Simulation summary

| Crystal | Space group | Case | Method | Calculated electronic band gap [eV] | experiment |
|---|---|---|---|---|---|
| KBiO2 | P4mm | - | PBEsol | 0.86 | - |
| CaIrO3-type Ga2O3 | - | - | HSE06@PBE | 3.04 | Ga2O3 (β, C2/m): band gap 4.85 eV |
| wurtzite AlAs | - | - | GW (G₀W₀@LDA) | 2.12 | AlAs (F-43m): band gap 2.2 eV (0 K) |
| zinc blende GaAs | - | -3% biaxial strain in the (001) plane | PBEsol0 | 1.87 | unstrained GaAs (zincblende, F-43m): band gap 1.4 eV |
| WTiO4 | Cmmm | +2% biaxial strain in the (010) plane, other dimensions held | revPBE | 0.00 | - |
| CuGaTe2 | P4/mmm | - | PBEsol | 0.00 | CuGaTe2 (I-42d): band gap 1.24 eV (300 K, p-type) |
| W3MoS6Se2 | P3m1 | - | optB88-vdW | 0.56 | - |
| Ga2BC2 | I4/mmm | - | r2SCAN | 0.00 | - |